compound  symmetry  system  theory  minimum optical phonon frequency ω_min at the Γ point (imaginary modes negative) [cm-1]
titanium(IV) telluride (TiTe2)  -  two-dimensional structure  PBEsol  98.81
hexagonal close-packed aluminium  -  [1-100]–[11-20] shear strain: +3%  EAM (force field)  126.5
YGaAlN3  Imm2, no. 44  -  PET-MAD-S 1.6 (machine-learned potential)  -248.1
Sn4ZnSe5  I4/mmm, no. 139  -  MACE-MPA-0 (machine-learned potential)  -109.7
Na2Zn2CSe  P4mm, no. 99  -  PET-OMat-S (machine-learned potential)  45.06
Mg3CdZn2O6  Cm  -  MACE-MPA-0 (machine-learned potential)  63.08
TaMo3N4  P-3m1, no. 164  -  MACE-MPA-0 (machine-learned potential)  91.29
LaYAl2O6  P4/mmm, no. 123  -0.8% [001] uniaxial strain  PBEsol  -152.7
MnCoPt3Ni3  Pmm2, no. 25  -  PET-OMat-S (machine-learned potential)  84.60
In2GaAsSb2  P3m1, no. 156  external pressure of 4.5 GPa  PET-OMat-S+D3(BJ) (machine-learned potential)  22.63
zinc metasilicate (ZnSiO3)  C2/m, no. 12  -  rigid-ion Morse (force field)  -204.5
Sn2GePb  Pm  -  PET-OMAD-S (machine-learned potential)  12.00
ordered In0.5Ga0.5N  R3m, no. 160  -  PBE  102.8
1T-hafnium(IV) selenide  P-3m1, no. 164  -  rev-vdW-DF2  94.50
AgAuO  P4/mmm  at 2.5 GPa  PET-OMAD-S (machine-learned potential)  -53.22
VNbO4  P-421m  -  CHGNet 0.3.0 (machine-learned potential)  -29.23
indium mononitride (InN)  F-43m, no. 216  (111) in-plane biaxial strain of +3%, no out-of-plane cell relaxation  PET-MAD-S 1.6 (machine-learned potential)  411.1
ordered WSe1.5S0.5  -  two-dimensional structure  Stillinger-Weber (force field)  119.8
Mo2Pt4NiSi5  Pm, no. 6  -  PET-OMat-S (machine-learned potential)  48.77
wurtzite copper monoiodide  -  +3% [0001] uniaxial strain  PBE  43.35
MgAl2  P-3m1  on the lattice of CdAl2  PBEsol  116.8
Ba3HfSnO7  I4mm  -  MACE-MPA-0 (machine-learned potential)  63.07
akimotoite (magnesium metasilicate)  -  (0001)-plane biaxial strain: +1.5%  PBEsol  275.6
Hg2Zn2S3Se  P3m1, no. 156  -  LDA  19.92